1. Ba2TiSnO6 (Amm2), -1% uniaxial strain along [001]: DFT-PBE average electron effective mass 0.41 mₑ
2. tetragonal Zr3TiO8 (I-42m, no. 121), -1.5% biaxial strain parallel to (001): DFT-PBE average electron effective mass 3.03 mₑ
3. trigonal CsAgCl2 (P-3m1, no. 164): rSCAN average electron effective mass 0.36 mₑ
4. rhombohedral Sn3Ge3N8 (R3, no. 146): DFT-PBEsol average electron effective mass 0.13 mₑ